At the r2SCAN+rVV10 level, Si57C37H6 glass (2.329 g/cc) (remark: a learned potential made the glass; this method failed its lab check; its conductivities tend to be low) shows a Allen-Feldman thermal conductivity (100 K) of 0.387 W/(m K), a Allen-Feldman thermal conductivity (150 K) of 0.578 W/(m K), a Allen-Feldman thermal conductivity (200 K) of 0.703 W/(m K), a Allen-Feldman thermal conductivity (250 K) of 0.786 W/(m K), a Allen-Feldman thermal conductivity (400 K) of 0.908 W/(m K) and a Allen-Feldman thermal conductivity (500 K) of 0.944 W/(m K).
According to r2SCAN+rVV10, 29In2O3–41.3ZnO–29.7GeO2 glass (mol%) (remark: a learned potential made the glass; this method failed its lab check; its conductivities tend to be low) has a Allen-Feldman thermal conductivity (600 K) of 0.789 W/(m K).
According to r2SCAN+rVV10, 39.1La2O3–43.8HfO2–17.2Nb2O5 glass (mol%) (remark: a learned potential made the glass; this method failed its lab check; its conductivities tend to be low) has a Allen-Feldman thermal conductivity (100 K) of 0.386 W/(m K), a Allen-Feldman thermal conductivity (150 K) of 0.513 W/(m K), a Allen-Feldman thermal conductivity (200 K) of 0.605 W/(m K), a Allen-Feldman thermal conductivity (250 K) of 0.670 W/(m K), a Allen-Feldman thermal conductivity (400 K) of 0.772 W/(m K) and a Allen-Feldman thermal conductivity (500 K) of 0.803 W/(m K).
According to r2SCAN+rVV10, 80ZnO–20SnO2 glass (mol%) (remark: a learned potential made the glass; this method failed its lab check; its conductivities tend to be low) has a Allen-Feldman thermal conductivity (600 K) of 0.871 W/(m K).
According to r2SCAN+rVV10, 69.3TiO2–30.7Al2O3 glass (mol%) (remark: a learned potential made the glass; this method failed its lab check; its conductivities tend to be low) has a Allen-Feldman thermal conductivity (100 K) of 0.539 W/(m K), a Allen-Feldman thermal conductivity (150 K) of 0.826 W/(m K), a Allen-Feldman thermal conductivity (200 K) of 1.04 W/(m K), a Allen-Feldman thermal conductivity (250 K) of 1.20 W/(m K), a Allen-Feldman thermal conductivity (400 K) of 1.46 W/(m K) and a Allen-Feldman thermal conductivity (500 K) of 1.55 W/(m K).
At the r2SCAN+rVV10 level, amorphous As14Te54S32 (remark: a learned potential made the glass; this method failed its lab check; its conductivities tend to be low) shows a Allen-Feldman thermal conductivity (100 K) of 0.134 W/(m K), a Allen-Feldman thermal conductivity (150 K) of 0.140 W/(m K), a Allen-Feldman thermal conductivity (200 K) of 0.142 W/(m K), a Allen-Feldman thermal conductivity (250 K) of 0.144 W/(m K), a Allen-Feldman thermal conductivity (400 K) of 0.145 W/(m K) and a Allen-Feldman thermal conductivity (500 K) of 0.146 W/(m K).
At the r2SCAN+rVV10 level, 34.2Ta2O5–45.6SiO2–20.1HfO2 glass (mol%) (remark: a learned potential made the glass; this method failed its lab check; its conductivities tend to be low) shows a Allen-Feldman thermal conductivity (100 K) of 0.346 W/(m K), a Allen-Feldman thermal conductivity (150 K) of 0.455 W/(m K), a Allen-Feldman thermal conductivity (200 K) of 0.530 W/(m K), a Allen-Feldman thermal conductivity (250 K) of 0.586 W/(m K), a Allen-Feldman thermal conductivity (400 K) of 0.689 W/(m K) and a Allen-Feldman thermal conductivity (500 K) of 0.726 W/(m K).
At the r2SCAN+rVV10 level, Ge13Se65Te22 glass (remark: a learned potential made the glass; this method failed its lab check; its conductivities tend to be low) shows a Allen-Feldman thermal conductivity (100 K) of 0.114 W/(m K), a Allen-Feldman thermal conductivity (150 K) of 0.119 W/(m K), a Allen-Feldman thermal conductivity (200 K) of 0.120 W/(m K), a Allen-Feldman thermal conductivity (250 K) of 0.121 W/(m K), a Allen-Feldman thermal conductivity (400 K) of 0.122 W/(m K) and a Allen-Feldman thermal conductivity (500 K) of 0.123 W/(m K).
At the r2SCAN+rVV10 level, As40S60 glass (remark: a learned potential made the glass; this method failed its lab check; its conductivities tend to be low) shows a Allen-Feldman thermal conductivity (100 K) of 0.157 W/(m K), a Allen-Feldman thermal conductivity (150 K) of 0.176 W/(m K), a Allen-Feldman thermal conductivity (200 K) of 0.187 W/(m K), a Allen-Feldman thermal conductivity (250 K) of 0.193 W/(m K), a Allen-Feldman thermal conductivity (400 K) of 0.201 W/(m K) and a Allen-Feldman thermal conductivity (500 K) of 0.203 W/(m K).
At the r2SCAN+rVV10 level, amorphous Ge21Si18S61 (remark: a learned potential made the glass; this method failed its lab check; its conductivities tend to be low) shows a Allen-Feldman thermal conductivity (100 K) of 0.173 W/(m K), a Allen-Feldman thermal conductivity (150 K) of 0.196 W/(m K), a Allen-Feldman thermal conductivity (200 K) of 0.208 W/(m K), a Allen-Feldman thermal conductivity (250 K) of 0.215 W/(m K), a Allen-Feldman thermal conductivity (400 K) of 0.226 W/(m K) and a Allen-Feldman thermal conductivity (500 K) of 0.228 W/(m K).
According to r2SCAN+rVV10, 65HfO2–35ZrO2 glass (mol%) (remark: a learned potential made the glass; this method failed its lab check; its conductivities tend to be low) has a Allen-Feldman thermal conductivity (600 K) of 1.03 W/(m K).
At the r2SCAN+rVV10 level, Si70C17B13 glass (2.531 g/cc) (remark: a learned potential made the glass; this method failed its lab check; its conductivities tend to be low) shows a Allen-Feldman thermal conductivity (600 K) of 0.876 W/(m K).
At the r2SCAN+rVV10 level, Al0.4Si0.3Y0.3O1.37N0.187 glass (remark: a learned potential made the glass; this method failed its lab check; its conductivities tend to be low) shows a Allen-Feldman thermal conductivity (600 K) of 1.07 W/(m K).
According to r2SCAN+rVV10, amorphous Hf35Ti35Zr30 oxide (remark: a learned potential made the glass; this method failed its lab check; its conductivities tend to be low) has a Allen-Feldman thermal conductivity (600 K) of 1.10 W/(m K).
According to r2SCAN+rVV10, 70SnO2–30SiO2 glass (mol%) (remark: a learned potential made the glass; this method failed its lab check; its conductivities tend to be low) has a Allen-Feldman thermal conductivity (600 K) of 0.751 W/(m K).
According to r2SCAN+rVV10, amorphous Ti68Zr32 oxide (remark: a learned potential made the glass; this method failed its lab check; its conductivities tend to be low) has a Allen-Feldman thermal conductivity (100 K) of 0.491 W/(m K), a Allen-Feldman thermal conductivity (150 K) of 0.723 W/(m K), a Allen-Feldman thermal conductivity (200 K) of 0.892 W/(m K), a Allen-Feldman thermal conductivity (250 K) of 1.01 W/(m K), a Allen-Feldman thermal conductivity (400 K) of 1.21 W/(m K) and a Allen-Feldman thermal conductivity (500 K) of 1.27 W/(m K).
According to r2SCAN+rVV10, 84.4SiO2–15.6La2O3 glass (mol%) (remark: a learned potential made the glass; this method failed its lab check; its conductivities tend to be low) has a Allen-Feldman thermal conductivity (600 K) of 0.815 W/(m K).
According to r2SCAN+rVV10, 45SnO2–40ZnO–15WO3 glass (mol%) (remark: a learned potential made the glass; this method failed its lab check; its conductivities tend to be low) has a Allen-Feldman thermal conductivity (600 K) of 0.825 W/(m K).
According to r2SCAN+rVV10, As18Ge15Se67 glass (remark: a learned potential made the glass; this method failed its lab check; its conductivities tend to be low) has a Allen-Feldman thermal conductivity (100 K) of 0.126 W/(m K), a Allen-Feldman thermal conductivity (150 K) of 0.134 W/(m K), a Allen-Feldman thermal conductivity (200 K) of 0.138 W/(m K), a Allen-Feldman thermal conductivity (250 K) of 0.140 W/(m K), a Allen-Feldman thermal conductivity (400 K) of 0.142 W/(m K) and a Allen-Feldman thermal conductivity (500 K) of 0.143 W/(m K).
At the r2SCAN+rVV10 level, 14.9Nb2O5–18.4PbO–66.7TeO2 glass (mol%) (remark: a learned potential made the glass; this method failed its lab check; its conductivities tend to be low) shows a Allen-Feldman thermal conductivity (100 K) of 0.295 W/(m K), a Allen-Feldman thermal conductivity (150 K) of 0.384 W/(m K), a Allen-Feldman thermal conductivity (200 K) of 0.446 W/(m K), a Allen-Feldman thermal conductivity (250 K) of 0.490 W/(m K), a Allen-Feldman thermal conductivity (400 K) of 0.563 W/(m K) and a Allen-Feldman thermal conductivity (500 K) of 0.586 W/(m K).
At the r2SCAN+rVV10 level, amorphous Si37Y34Hf29 oxide (remark: a learned potential made the glass; this method failed its lab check; its conductivities tend to be low) shows a Allen-Feldman thermal conductivity (600 K) of 0.806 W/(m K).
At the r2SCAN+rVV10 level, H25.8N43.4Si30.8 glass (2.3 g/cc) (remark: a learned potential made the glass; this method failed its lab check; its conductivities tend to be low) shows a Allen-Feldman thermal conductivity (600 K) of 1.19 W/(m K).
According to r2SCAN+rVV10, Ge5Se50Te45 glass (remark: a learned potential made the glass; this method failed its lab check; its conductivities tend to be low) has a Allen-Feldman thermal conductivity (600 K) of 0.134 W/(m K).
According to r2SCAN+rVV10, Si47H29N18C6 glass (2.487 g/cc) (remark: a learned potential made the glass; this method failed its lab check; its conductivities tend to be low) has a Allen-Feldman thermal conductivity (600 K) of 0.907 W/(m K).